DFT results

Task: estimate the r²SCAN molecular dynamics result for one impact of a neutral 25 eV Kr atom on initially bare Si(100), with buckled dimers (p(2×2)), after adding 13.5 F per nm² (incident along the normal, aimed at a point 0.1 Å from the highest Si atom, on a line that passes 1.30 Å from F 0.8 Å above the top and 1.50 Å from F 0.6 Å above the top, slab at 0 K, depths below the host's highest atom, negative above it) (remark: one trajectory, not a mean).
Answer: lattice kinetic energy of the slab at time 1.3 fs 0.00 eV, lattice kinetic energy of the slab at time 9.8 fs 0.00 eV, lattice kinetic energy of the slab at time 18.5 fs 0.10 eV, lattice kinetic energy of the slab at time 27.9 fs 2.16 eV, lattice kinetic energy of the slab at time 34.7 fs 6.85 eV and lattice kinetic energy of the slab at time 46 fs 11.49 eV

Task: estimate the r²SCAN molecular dynamics result for one impact of a neutral 25 eV Ar atom on rearranged form of bare monoclinic HfO2(001) (incident along the normal, on a line that passes 1.65 Å from O 0.1 Å below the top and 1.17 Å from O 1.7 Å below the top, slab at 0 K, depths below the host's highest atom, negative above it) (remark: the total energy wasn't well conserved; one trajectory, not a mean).
Answer: lattice kinetic energy of the slab at time 284.1 fs 10.92 eV